- potassium sodium chloride K₄NaCl₅ (C2/m, No. 12), -1% biaxial strain parallel to (001): PBE lattice parameter along the a axis 14.46 angstrom, lattice parameter b 4.347 angstrom, lattice parameter c 10.87 angstrom, crystallographic density Dx 1.990 g/cm³, average nearest-neighbor distance 3.039 angstrom, smallest first-neighbour distance of potassium 3.100 angstrom
- Sc5In2N7 (C2/m), C2/m order with 33% unlike pairs: PET-OMat-S (machine-learned potential) formation energy -1.31 eV atom⁻¹
- Ge₃Si₃N₈ (Pm, No. 6), +2% (010) biaxial strain, out-of-plane dimension fixed: HSE06@PBE computed smallest valence-to-conduction band gap at the same k-point 4.348 eV
- SnSiO₄ (P2₁, No. 4): PET-MAD-S 1.6 (machine-learned potential) atomic volume 18.0 Å3/atom
- γ′-Co₃Nb: PBE second-order elastic constant C44 168.4 GPa, ν (Hill average) 0.265, aggregate compressional wave velocity VP 6.725 km s⁻¹, polycrystalline shear wave velocity 3.801 km s⁻¹, elastic-constant Debye temperature TD 550.0 K
- hafnium molybdenum nitride HfMo₂N₃ (P3̄m1, No. 164): SevenNet-0 (machine-learned potential) (remark: doubtful: it relaxed to a cell whose proportions differ from the given one's by over 8%) formation energy -0.75 eV atom⁻¹
- indium monosulfide (Fm3̄m, No. 225): MACE-MPA-0 (machine-learned potential) shear modulus (VRH average) 17.56 GPa, VRH-averaged elastic modulus E 47.44 GPa, second-order elastic constant C11 91.16 GPa, second-order elastic constant C12 33.81 GPa, second-order elastic constant C44 12.51 GPa
- HfMg₂SiO₆ (R3, No. 146): r2SCAN+D3(BJ) formation energy -3.19 eV atom⁻¹
- tungsten molybdenum sulfide WMoS₄, 2D sheet, constrained to the WMoSe₄ lattice: PBE computed Eg 0.84 eV
- HgCd₂S₂Se (P3m1, No. 156): PBE+D3(BJ) (remark: without LO-TO splitting) highest optical phonon frequency at Γ 283 1/cm
- EuTa2O6 (P4/mmm), -2.4% biaxial strain in the (001) plane: PBE computed Eg 0.00 eV
- silicon: GFN1-xTB (tight binding) calculated Vickers hardness (empirical relation) 7.099 GPa, aggregate compressional wave velocity VP 8.316 km s⁻¹, polycrystalline shear wave velocity 4.707 km s⁻¹, elastic-constant Debye temperature TD 556.4 K; vs experimental value: Knoop hardness 1150 kgf/mm² (diamond, 300 K), longitudinal speed of sound 8.99 km/s (single crystal), transverse speed of sound 5.84 km/s, Debye temperature 658 K (diamond, below 4 K)
- zirconium tungsten molybdenum nitride ZrWMo₂N₄ (P2/m, No. 10): LAK (remark: doubtful: it includes the strain energy of another functional's geometry) formation energy -0.60 eV atom⁻¹
- Mo4Se3Te5 (Pm), -1% biaxial strain in the (001) plane: rev-vdW-DF2 distance from molybdenum to the furthest atom in its first coordination sphere 2.724 angstrom, strain component in the direction normal to (001) 0.528 %
- TaTeSe, 2D sheet, +1.6% in-plane uniaxial strain perpendicular to the shortest lattice vector: r2SCAN lateral strain ε_lat (in-plane) -0.497 %
- chromium monocarbide (Fm3̄m, No. 225): PBE atomic volume 8.7 Å3/atom